First-principles data

Within MS2, InYSc8N10 (P-1, #2) is found to have a mean atomic volume of 12 Å³/atom. Within MACE-MPA-0 (machine-learned potential), Cd4MgO5 (R3m, #160) is found to have a bulk modulus of 92 GPa. Cd2SSe (R-3m, #166) was studied in PET-MAD-S 1.6 (machine-learned potential), where its bulk modulus equals 73 GPa. Within LDA, NiPtFe (P3m1, #156) (+1% biaxial strain in the (0001) plane) is found to have a calculated bandgap of 0.0 eV. Sn3NiP4 (I-42m, #121) (at 4 GPa) was studied in PBE, where its mean atomic volume equals 22 Å³/atom. SnO2 (P3121, #152) (at 5 GPa) was studied in PBEsol0, where its calculated direct gap Eg,dir equals 3.583 eV. As measured, SnO2 (rutile, P42/mnm) at ambient pressure has a band gap of 3.7 eV (0 K). Within r²SCAN, Zn3S2Te (P3m1, #156) is found to have a lowest zone-center optical phonon frequency (negative if imaginary) of 47.42 cm^-1. RuHfSn2O6 (C2/m, #12) was studied in vdW-DF2, where its magnetic moment equals 0.2 Bohr magnetons per atom. Within LDA, PbSnSi6 (P-42m, #111) (remark: without LO-TO splitting) is found to have a highest-frequency Γ mode without LO–TO splitting of 455 cm^-1. Pt2SSe3 (P3m1) was studied in PBE+D3(BJ), where its mean density of states in a window of roughly ±0.4 eV centred on EF equals 0.233 states/eV per atom. defect chalcopyrite Ga2CdTe4 (I-4, #82) was studied in PBEsol, where its theoretical density equals 5.763 g/cc, its average nearest-neighbor distance equals 2.659 Å, its cell length a equals 6.103 Å, its unit-cell parameter c equals 11.79 Å and its ⟨d⟩ from the Te site to its 3 NNs equals 2.696 Å. Experiment gives it a density of 5.77 g/cm³ (defect chalcopyrite) and a = 6.093, c = 11.81 Å (thiogallate). Within LDA, MoTaHfC3 (C2/m, #12) (remark: doubtful: it includes the strain energy of another functional's geometry) is found to have a formation energy per atom of -0.6 eV per atom.